With r2SCAN, we obtain for Hf3TiO8 (space group R-3m) a calculated direct band gap of 2.420 eV.
With LDA, we obtain for VSb2S6 (space group R3) a calculated VBM–CBM gap of 0.00 eV.
Calculations on Ga4AlB3Sb8 (space group Pmm2) with PBEsol yield a V/N of 24.3 A^3/atom.
Calculations on K2SnI6 (space group Fm-3m) with HSE03 yield a calculated direct band gap of 0.615 eV.
Calculations on FrNa2LiCu2P2 (space group C2/m) (under an applied pressure of 4 GPa) with B3PW91 (remark: doubtful) yield a calculated VBM–CBM gap of 1.40 eV.
With HSE06, we obtain for SrAg4Zn (space group P-6m2) ((0001) in-plane biaxial strain of +1%) an elastic strain energy of 1.320 meV atom⁻¹ and a mean in-plane stress σ_∥ (positive = tensile) of 0.886 GPa.
With PBEsol, we obtain for LuFeSi (space group Cmcm) a frequency of the lowest Γ-point optical mode (negative values denote imaginary frequencies) of 102.9 cm⁻¹.
With LDA (VWN), we obtain for MgSn2Sb2 (space group R-3m) a N(E) within ~0.2 eV of E_F of 0.283 states/eV per atom.
With PBEsol, we obtain for MgZn4S2Se3 (space group R3m) a V/N of 21.8 A^3/atom.
With HLE17, we obtain for Co2AlSi2 (space group P-3m1) (-3% equibiaxial strain in (0001), other strain components zero) a N(E) within ~0.2 eV of E_F of 0.252 states/eV per atom.
With TASK, we obtain for BaLi2GeS4 (space group I-42m) a calculated VBM–CBM gap of 3.20 eV. Experiment gives it a band gap of 3.66 eV (tetragonal).
Calculations on FeIn4 (space group Im-3m) with r2SCAN yield a calculated VBM–CBM gap of 0.00 eV.
With PET-OMat-S (machine-learned potential), we obtain for MgScGa6 (space group P4/mmm) a Voigt–Reuss–Hill shear modulus of 17.62 GPa, a polycrystalline Young's modulus (Hill) of 47.93 GPa, a second-order elastic constant C11 of 85.11 GPa, a second-order elastic constant C12 of 45.71 GPa, a second-order elastic constant C13 of 40.85 GPa and a second-order elastic constant C33 of 88.42 GPa.
With LDA, we obtain for Y2ZnIn (space group Amm2) a N(E) within ~0.2 eV of E_F of 1.049 states/eV per atom and a mean Fermi velocity ⟨v_F⟩ of 2.679 10⁵ m/s.
Calculations on NbWRh6 (space group P-3m1) with PET-OMat-S (machine-learned potential) (remark: without LO-TO splitting) yield a maximum zone-center phonon frequency (no LO-TO splitting) of 250 cm⁻¹.
Calculations on K2Li4UO6 (space group P-3m1) with HSE06 yield a calculated VBM–CBM gap of 4.06 eV.
With rev-vdW-DF2, we obtain for Sc6MgZnO2 (space group Fm-3m) a calculated VBM–CBM gap of 0.00 eV.
With r2SCAN, we obtain for Nb3In (space group P63/mmc) a calculated density of 8.639 g/cm^3, a ⟨d_NN⟩ of 2.895 Å, an a-axis length of 6.008 Å, a lattice parameter c of 4.840 Å and a ⟨d_NN⟩ (Nb site, 12-fold coordination) of 2.983 Å.
With LDA, we obtain for Ba4SbTe2F (space group I4/mmm) (remark: doubtful: it includes the strain energy of another functional's geometry) a formation energy from the elements of -1.79 eV per atom.
Calculations on C18H10Br2O2S2 (space group P21/c) with r2SCAN+D3(BJ) yield a Br-site bond distance averaged over the first neighbor shell of 1.887 Å.
With HSE06+BSE, we obtain for C3H12AlN (space group R3m) (+3.6% equibiaxial strain in (11-20), other strain components zero) a binding energy of the lowest zero-momentum exciton of 2.203 eV, an energy of the lowest optically active exciton of 4.559 eV and an index of refraction at 589 nm (excitons included) of 1.671.
With PBEsol, we obtain for Pb3F4Br2 (space group P-3m1) a formation energy from the elements of -1.87 eV per atom.
With r2SCAN, we obtain for Cr2Pd3Pt3 (space group Fmmm) (remark: not the ground state) a formation energy from the elements of -0.24 eV per atom.
With SOGGA, we obtain for Au4S3 (space group I41/amd) (with the lattice vectors of Cu4S3) a calculated VBM–CBM gap of 0.00 eV.